First-principles data

Formula  Symmetry  Theory  Elastic modulus C33 [GPa]  Elastic modulus C44 [GPa]  Elastic modulus C66 [GPa]  experimental value
Nb1 Rh3  Pm-3m  BEEF-vdW  377  174  174  -
perovskite KCoF3  -  r2SCAN+U  150  33.3  33.3  -
h-HoMnO3  -  LAK  323  102  60.5  -
CaTi2O4-type MgCr2O4  -  SCAN  394  138  131  -
MgAgAs-type ErPdSb  -  HSE06+D3  182  62.8  62.8  -
wurtzite ZnO  P63mc  vdW-DF3-opt2  212  36.0  39.6  C33 210.9 GPa (single crystal), C44 42.5 GPa (hexagonal (6mm), single crystal), C66 44.3 GPa (hexagonal, class 6mm)
half-Heusler HfNiSn  F-43m  HSE06+D3  293  90.6  90.6  -
eitelite Na2Mg(CO3)2  -  HSEsol  105  24.1  69.0  -